| compound | case | functional | remark | Ga 2p core-level shift (CLS) from the mean Ga binding energy in the pristine film [eV] |
|---|---|---|---|---|
| a-InGaZnO₄ (low density, 5.53 g/cc) | Ga atom (with a share of the trapped electrons; neighbours O at 1.87, 1.90 and 1.92 Å; nearest metal In at 2.64 Å; 1.58 Å from the defect) at an O vacancy (charge 0; the missing O was bonded to 1 In and 2 Ga; nearest metals Ga at 1.6 Å, In at 1.7 Å, Ga at 2.5 Å, Zn at 3.0 Å and Ga at 3.5 Å) | r²SCAN ΔSCF | not checked against measurements; a learned potential made the glass | -0.49 |
| a-Ga₂O₃ | Ga atom (with a share of the trapped electrons; neighbours O at 1.92, 1.95 and 1.97 Å; nearest metal Ga at 2.36 Å; 2.71 Å from the defect) at an O vacancy holding one H (charge -1; as H on metal; the missing O was bonded to 3 Ga; nearest metals Ga at 1.7 Å, Ga at 1.9 Å, Ga at 2.2 Å, Ga at 2.7 Å and Ga at 3.2 Å) | HSE06 ΔSCF on r²SCAN geometries | not checked against measurements; a learned potential made the glass; metals trap two of the electrons, and in HSE06 such forms are almost never as stable as charge +1; without the cell's charged background, about 0.2 eV higher per unit of positive charge | -0.82 |